Computed values

Within HSE06, O10Si3SrY2 (space group P2_1/m, monoclinic) is found to have a calculated electronic band gap of 6.45 eV.
Cu4GaSn3Sr2 (space group P-4m2, tetragonal) was studied in r2SCAN, where its EFG tensor eigenvalue Vzz for Sr equals 1.93 ×10²¹ V/m², its quadrupole asymmetry parameter for strontium equals 0.30, its Sr NQCC (absolute value) equals 14.2 MHz, its highest-frequency Sr NQR line equals 2.35 MHz, its EFG tensor eigenvalue Vzz for Ga equals -4.82 ×10²¹ V/m² and its quadrupole asymmetry parameter for gallium equals 0.00.
Br6K5Rb (space group C2/m, monoclinic) was studied in r2SCAN+rVV10, where its nearest-neighbour bond length d(K–Br) equals 3.23 Å and its nearest-neighbour bond length d(Rb–Br) equals 3.36 Å.
Ca2La (space group Cm, monoclinic) was studied in r2SCAN, where its ΔHf equals 0.03 eV per atom.
Within r2SCAN, Sn2SrZn (space group P2_1/m, monoclinic) is found to have a volume per atom of 27.3 Å3/atom.
Within r2SCAN+rVV10, CeCl5Cs (space group C2/c, monoclinic) is found to have a splitting of the top two valence bands of 0.00 eV.
Within r2SCAN, PPd8Zn2 (space group P4/mmm, tetragonal) is found to have an interband ε2 at 0.5 eV of 79, an interband ε2 at 0.75 eV of 38, an interband ε2 at 1 eV of 31, an interband ε2 at 1.25 eV of 31, an interband ε2 at 1.5 eV of 30 and an interband ε2 at 2 eV of 22.
ScNiCuZn (space group F-43m) was studied in r2SCAN, where its shear elastic modulus equals 43.0 GPa, its Young's modulus E equals 116 GPa, its ν equals 0.34, its mass per unit volume equals 6.95 g cm⁻³, its K equals 124 GPa and its universal anisotropy index (5G_V/GR + KV/KR − 6) equals 1.1.